Simulation summary

A substitutional Cu impurity at the Co site (Cu_Co) (14-fold site) in tetragonal Hf₂ZrCo₃ in P4/mmm (1 of 12 replaced) was studied in DFT (PBEsol), where its density of states within about 0.4 eV of the Fermi level equals 0.944 states/eV per atom, its spin polarisation near the Fermi level equals -3.25 %, its net spin moment of the cell equals 6.311 μB and its largest spin moment on one atom equals 0.832 μB.
Within DFT-LDA, cubic Cs₂NaTiBr₆ in Fm3̄m (remark: doubtful: it includes the strain energy of another functional's geometry) is found to have an energy of formation of -2.0 eV/atom.